Calculated properties

Task: estimate the LAK with a full core hole on r2SCAN geometries result for an O atom (neighbours Zn at 1.97 Å (which has 4 O), Zn at 1.97 Å (4 O), In at 2.17 Å (6 O), In at 2.30 Å (6 O)) in a-InZnO (In:Zn = 2:1) (pristine, quenched model 2, 1 eV broadening, energies calibrated against the measured ZnO peak) (remark: such values missed their lab check; a learned potential made the glass).
Answer: O K-edge absorption threshold (taken at a cross-section of 0.25 Mb) 531.90 eV, centroid energy of the O K-edge absorption spectrum between 528 and 548 eV 538.40 eV, photon energy of the 1st of 3 absorption maxima at the oxygen K edge 533.9 eV, O K-edge absorption peak energy (2nd of 3 peaks) 537.6 eV and O K-edge photoabsorption peak location (no. 3 of 3) 545.1 eV

Q: What does r2SCAN with a full core hole give for an O atom (neighbours Ga at 1.82 Å (which has 4 O), Ga at 1.85 Å (5 O), Zn at 1.94 Å (4 O)) in amorphous In-Ga-Zn-O (In:Ga:Zn = 2:3:1) (pristine, quenched model 3, 1 eV broadening, energies calibrated against the measured ZnO peak) (remark: such values missed their lab check; a learned potential made the glass)?
A: The O K-edge absorption threshold (taken at a cross-section of 0.25 Mb) is 532.89 eV, the centroid energy of the O K-edge absorption spectrum between 528 and 548 eV is 538.74 eV, the photon energy of the 1st of 2 absorption maxima at the oxygen K edge is 535.2 eV and the O K-edge absorption peak energy (2nd of 2 peaks) is 546.6 eV.